crystal & system & theory & remark & log10 k_ads→TS (s⁻¹) at 25 °C, adsorbed state as reactant & log10 k_ads→TS (s⁻¹) at 250 °C, adsorbed state as reactant & log10 k_ads→TS (s⁻¹) at 600 °C, adsorbed state as reactant \\
\hline
(2×1) Si(100) with H on every dimer atom, one each & etch step (*Si)2(*SiH)SiH + H2O(g) + NH3(g) → (*Si)2(*SiH)Si(OH) + H2(g) + NH3(g) (H2O replacing H, with NH3 as the proton's relay), surface unit cell of 1.18 nm² & transition-state theory on ωB97M-V//r2SCAN+rVV10 & r2SCAN+rVV10 missed its lab check on barriers; the saddle may be that of another motion & -4.6 & 1.8 & 5.2 \\